Simulation summary

formula, symmetry, system, lab value, theory, remark, result
Mn2NiCuSb2, R3m, -, -, PET-OMat-S (machine-learned potential), -, cell volume per atom 18.1 Å^3/atom
Ca2CuO2Cl2 (calcium copper oxychloride), "I4/mmm, no. 139", -, -, MS2, -, N(E) within ~0.2 eV of EF 0.114 states/eV per atom
Al2AuInP4, "Pmm2, no. 25", -, -, MACE-MPA-0 (machine-learned potential), -, cell volume per atom 22.2 Å^3/atom
rhombohedral AlBiO3, -, "(0001) plane strained biaxially by -3%, remaining dimensions unchanged", -, DFT (PBEsol), doubtful, energy difference ΔE with respect to the unstrained lattice 29.32 meV per atom
LiBr (lithium bromide), "F-43m, no. 216", -, "LiBr (NaCl type, Fm-3m): formation enthalpy -83.9 kcal/mol, or -1.82 eV/atom (298 K)", vdW-DF2, -, formation enthalpy -1.94 eV per atom
CuO2Zn, "P-4m2, no. 115", -, -, rSCAN, -, N(E) within ~0.2 eV of EF 0.571 states/eV per atom
SiSe2 (silicon diselenide), "P6222, no. 180", -, -, DFT (r2SCAN), -, harmonic mean of the directional hole effective masses 0.859 m0
Sr2TiSnO6, P4/mmm, at 4 GPa, -, DFT (LDA), -, cell volume per atom 12.0 Å^3/atom